Calculated properties

compound & space group & system & method & remark & result \\
\hline
L12 Ni3Fe & Pm-3m & - & RPA@PBEsol & doubtful: it includes the strain energy of another functional's geometry & formation energy -0.11 eV atom⁻¹ \\
InAl3AsSb3 & Cm & at 2 GPa & HSE06 & - & calculated direct band gap 1.091 eV \\
Fr$_{2}$TlInI$_{3}$Br & Pm & - & PBEsol & - & volumetric mass density 5.425 g/cc; mean nearest-neighbour distance 3.483 Å; a 8.804 Å; unit-cell edge length b 5.079 Å; unit-cell parameter c 8.890 Å; conventional-cell β 109.3 degrees \\
InO & I4/mmm & at 4 GPa & r2SCAN & - & a 3.872 Å; unit-cell parameter c 9.403 Å; volumetric mass density 6.164 g/cc; mean nearest-neighbour distance 2.176 Å; shortest In–neighbor distance in the first coordination shell 2.176 Å; longest center-to-vertex distance in the In coordination polyhedron 2.176 Å \\
Cd3In2GaP3Se3 & Cm & +0.8% biaxial strain in the (010) plane & HSE06 & - & longest center-to-vertex distance in the P coordination polyhedron 2.583 Å; strain perpendicular to the (010) plane -0.588 % \\
Au$_{2}$CuPd$_{2}$Sn & R3m & - & r2SCAN & - & volume 17.3 Å^3/atom \\
Mg$_{3}$ZnO$_{4}$ & R-3m & - & r2SCAN & - & average κ$_{L}$ at 300 K 12.72 W m-1 K-1; 300 K lattice thermal conductivity (LTC) transverse to the c axis 15.93 W m-1 K-1; c-axis phonon thermal conductivity κ$_{ph}$ at T = 300 K 6.290 W m-1 K-1; isotropic average of the lattice thermal conductivity tensor at 300 K in the absence of isotopic disorder 13.33 W m-1 K-1 \\
Ba$_{3}$Eu$_{3}$Ca$_{2}$Mg$_{4}$ & I4/mmm & - & HSE06 & not the ground state & formation energy -0.04 eV atom⁻¹ \\
Pd2AgZn & P-1 & - & PET-MAD-S 1.6 (machine-learned potential) & - & highest phonon frequency at q = 0 for the cell used in the calculation 220.1 cm⁻¹ \\
Ga$_{2}$AsSb & P3m1 & at 6 GPa & r2SCAN & - & a 4.048 Å; unit-cell parameter c 13.38 Å; volumetric mass density 5.879 g/cc; mean nearest-neighbour distance 2.459 Å; shortest Sb–neighbor distance in the first coordination shell 2.529 Å; longest center-to-vertex distance in the Sb coordination polyhedron 2.587 Å \\
Mg2Sc2Ni & Fmmm & - & BLYP & doubtful: the k-mesh, or the interpolation on it, may be too coarse & volume 21.0 Å^3/atom \\
TaSi$_{2}$C$_{3}$ & P3m1 & - & PET-OMat-S (machine-learned potential) & - & volume 11.7 Å^3/atom \\